First-principles data

formula & case & theory & remark & result \\
\hline
gaseous SiMe3(iBu) & name: isobutyltrimethylsilane & ωB97M-V//ωB97X-D3(BJ) & not checked against measurements & vertical ionisation energy (VIE) 9.77 eV; IP_ad 8.73 eV \\
gaseous LuBr & name: lutetium monobromide & r2SCAN-D4//ωB97X-D3(BJ) & not checked against measurements & vertical ionisation energy (VIE) 6.82 eV; IP_ad 6.76 eV \\
gaseous ZrI4 & name: zirconium tetraiodide & ωB97M-V//ωB97X-D3(BJ) & - & vertical ionisation energy (VIE) 9.55 eV \\
gaseous Cu(acac)(NCMe) & name: (acetonitrile)(acetylacetonato)copper & ωB97M-V//ωB97X-D3(BJ) & not checked against measurements; the double hybrid and the other functionals disagree & vertical ionisation energy (VIE) 6.95 eV; IP_ad 6.52 eV \\
gaseous AlCl(NHtBu) & name: (tert-butylamido)chloroaluminium & CCSD(T)//ωB97X-D3(BJ) & not checked against measurements & vertical ionisation energy (VIE) 7.92 eV; first adiabatic ionization energy (cation relaxes to a rearranged structure) 6.59 eV; EA_v 1.26 eV; adiabatic electron affinity (EA_a) 1.76 eV; VDE (anion) 2.21 eV \\
gaseous IrO3 & name: iridium trioxide & CCSD(T)//ωB97X-D3(BJ) & not checked against measurements; a large triples correction; spin-contaminated & vertical ionisation energy (VIE) 10.11 eV \\
gaseous SiH(vinyl) & name: hydrido(vinyl)silicon & CCSD(T)//ωB97X-D3(BJ) & not checked against measurements & vertical ionisation energy (VIE) 8.75 eV; IP_ad 8.30 eV; EA_v 0.86 eV; adiabatic electron affinity (EA_a) 0.97 eV; VDE (anion) 0.98 eV \\
gaseous WO(OH)2 & name: dihydroxooxotungsten & CCSD(T)//ωB97X-D3(BJ) & not checked against measurements & vertical ionisation energy (VIE) 8.03 eV; IP_ad 7.92 eV; EA_v 0.16 eV; adiabatic electron affinity (EA_a) 0.91 eV; VDE (anion) 1.58 eV \\
gaseous SnMe3(SMe) & name: (methanethiolato)trimethyltin & B2GP-PLYP-D3(BJ)//ωB97X-D3(BJ) & not checked against measurements & vertical ionisation energy (VIE) 8.32 eV; IP_ad 8.00 eV \\
gaseous TiCl2(NH2)2 & name: diamidodichlorotitanium & PBE0-D3(BJ)//ωB97X-D3(BJ) & not checked against measurements & vertical ionisation energy (VIE) 9.71 eV; IP_ad 8.99 eV; EA_v 0.84 eV; adiabatic electron affinity (EA_a) 1.54 eV; VDE (anion) 2.01 eV \\
gaseous IrBr4 & name: iridium tetrabromide & r2SCAN-D4//ωB97X-D3(BJ) & not checked against measurements; a ground state's spin is unsure & vertical ionisation energy (VIE) 8.65 eV; IP_ad 8.45 eV; EA_v 3.05 eV; adiabatic electron affinity (EA_a) 4.09 eV \\
gaseous SiCpMe2 & name: (cyclopentadienyl)dimethylsilicon & CCSD(T)//ωB97X-D3(BJ) & not checked against measurements & vertical ionisation energy (VIE) 7.12 eV; IP_ad 5.56 eV; EA_v 0.62 eV; adiabatic electron affinity (EA_a) 1.31 eV; VDE (anion) 1.93 eV \\
gaseous SiHMe3 & name: trimethylsilane & CCSD(T)//ωB97X-D3(BJ) & not checked against measurements & vertical ionisation energy (VIE) 10.90 eV; IP_ad 9.71 eV \\
gaseous WO2Cl & name: chlorodioxotungsten & ωB97M-V//ωB97X-D3(BJ) & not checked against measurements & vertical ionisation energy (VIE) 10.11 eV; IP_ad 9.59 eV; EA_v 2.45 eV; adiabatic electron affinity (EA_a) 2.63 eV; VDE (anion) 2.74 eV \\
gaseous SiMeCl & name: chloro(methyl)silicon & ωB97M-V//ωB97X-D3(BJ) & not checked against measurements & vertical ionisation energy (VIE) 8.96 eV; IP_ad 8.57 eV; EA_v 0.53 eV; VDE (anion) 0.88 eV \\
gaseous Mo(NtBu)2Me2 & name: bis(tert-butylimido)dimethylmolybdenum & ωB97M-V//ωB97X-D3(BJ) & not checked against measurements & vertical ionisation energy (VIE) 8.37 eV; IP_ad 7.72 eV; EA_v 0.31 eV; adiabatic electron affinity (EA_a) 0.96 eV; VDE (anion) 1.51 eV \\
gaseous InI & name: indium monoiodide & PBE0-D3(BJ)//ωB97X-D3(BJ) & not checked against measurements & vertical ionisation energy (VIE) 8.66 eV; adiabatic electron affinity (EA_a) 0.72 eV \\
gaseous CaI & name: calcium monoiodide & CCSD(T)//ωB97X-D3(BJ) & not checked against measurements & vertical ionisation energy (VIE) 5.99 eV; IP_ad 6.02 eV; adiabatic electron affinity (EA_a) 1.44 eV \\
gaseous GeCl2(NH3) & name: amminedichlorogermanium & CCSD(T)//ωB97X-D3(BJ) & not checked against measurements & vertical ionisation energy (VIE) 9.36 eV; IP_ad 8.68 eV; adiabatic EA (anion relaxes to weakly associated fragments) 0.86 eV; vertical detachment energy (VDE) of the anion as a loosely bound fragment complex 1.93 eV \\
gaseous SnI3 & name: tin triiodide & r2SCAN-D4//ωB97X-D3(BJ) & not checked against measurements & vertical ionisation energy (VIE) 8.19 eV; IP_ad 7.77 eV; adiabatic electron affinity (EA_a) 3.77 eV \\
gaseous BMe2(iPr) & name: isopropyldimethylborane & ωB97M-V//ωB97X-D3(BJ) & - & vertical ionisation energy (VIE) 9.95 eV; IP_ad 8.90 eV \\
gaseous HfCl3(NHtBu) & name: (tert-butylamido)trichlorohafnium & ωB97M-V//ωB97X-D3(BJ) & not checked against measurements & vertical ionisation energy (VIE) 9.34 eV; IP_ad 8.78 eV; EA_v 0.08 eV; adiabatic electron affinity (EA_a) 0.61 eV; VDE (anion) 1.74 eV \\
gaseous AsCl3 & name: arsenic trichloride & PBE0-D3(BJ)//ωB97X-D3(BJ) & - & vertical ionisation energy (VIE) 10.64 eV \\
gaseous SiMe2(SiH3) & name: dimethyl(silyl)silicon & CCSD(T)//ωB97X-D3(BJ) & not checked against measurements & vertical ionisation energy (VIE) 7.38 eV; IP_ad 6.55 eV; EA_v 0.75 eV; adiabatic electron affinity (EA_a) 1.39 eV; VDE (anion) 1.97 eV \\